{"formula": "Cl_S + Cl_S (top–bottom nearest neighbors) in MoS₂ (2H, free-standing monolayer)", "xc": "r²SCAN+rVV10", "remark": "a lower bound, as the guest's own compounds aren't counted; not checked against measurements", "neutral-state formation energy, Mo-rich, relative to Cl₂ gas for Cl [eV]": -1.00, "neutral-state formation energy, S-rich, relative to Cl₂ gas for Cl [eV]": 1.77}
{"formula": "Sb adatom on a freestanding 2H-WSe₂ monolayer", "xc": "r²SCAN+rVV10", "remark": "not checked against measurements", "formation energy for q = 0 with μ_Sb = E(bulk Sb) [eV]": 2.54}
{"formula": "an adatom of Sb on free-standing monolayer 2H-WS2", "xc": "rev-vdW-DF2", "remark": "not checked against measurements", "formation energy for q = 0 with μ_Sb = E(bulk Sb) [eV]": 2.63}